Simulation summary

r2SCAN+U+rVV10 predicts that monoclinic Ni2PdSnO5 in P2_1 has a formation energy from the elements of -1.16 eV/atom.
AFQMC on cohesion (against r2SCAN) gives tetragonal Zn2OS in I-42d a cohesive energy correction ΔE_coh from AFQMC of -0.01 eV/atom.
r2SCAN predicts that the tetragonal Ti2NbSn (001) surface in P4_2/mmc has a surface energy of 1.82 J m-2.
r2SCAN predicts that FeAlSi in P4/nmm has a formation energy from the elements of -0.23 eV/atom.
r2SCAN predicts that Ca2Cu2Te3 in P-3m1 has a volume of 26.7 Å³ per atom.
r2SCAN gives Mn5B3 in I4/mcm a maximum local moment m_max of 2.22 μ_B, a saturation magnetization of 1.38 T, an absolute DOS spin polarization at EF of 35 % and an energy by which FM order is favored over the best competing order of 59 meV per magnetic atom.
r2SCAN predicts that rhombohedral ScCr2Co in R3m has a formation energy from the elements of -0.04 eV/atom.
r2SCAN gives monoclinic Rh3V2O10 in P2_1/c a volume of 10.1 Å³ per atom.
r2SCAN gives the tetragonal LiCu2NbS4 (105) surface in I-4 a surface energy of 0.35 J m-2.
r2SCAN predicts that HfZn3 in R-3m has a magnetic moment of 0.00 μB per atom.
r2SCAN predicts that trigonal Mn2Cu2C in P-3m1 (remark: the magnetic order is undecided) has a magnetic moment of 0.00 μB per atom.
r2SCAN+rVV10 gives the trigonal Ra2Ba4Au3Sb3 (11-20) surface in P-3m1 a surface energy of 0.61 J m-2.